Computed values

formula; symmetry; theory; net spin moment [Bohr magnetons per atom]
Sr₄Ga₃Sn; Pmm2, No. 25; r2SCAN meta-GGA; 0.07
Li₂LaNpF₈; I4̄, No. 82; r2SCAN meta-GGA; 0.00
Ba3Ga2NbO9; P-3m1; r2SCAN meta-GGA; 0.07
CuNiCoS4; Imma; r2SCAN meta-GGA; 0.00
V25O32; P1; r2SCAN+U; 0.00
Ag4HgF12; Immm; r2SCAN meta-GGA; 0.00
Cs₂RbNpBr₆; P2₁/c, No. 14; r2SCAN+rVV10; 0.40
Ca2CoPtO6; P-1; r2SCAN+U; 0.00
Ti₃Pd₄Sb₄; Pm, No. 6; r2SCAN meta-GGA; 0.00
LaEu₂Rh; Cmcm, No. 63; r2SCAN meta-GGA; 0.00
Rb₂NaCeBr₆; P2₁/c, No. 14; r2SCAN+U; 0.10
Ba(O₂)₃; Pbca, No. 61; r2SCAN meta-GGA; 0.29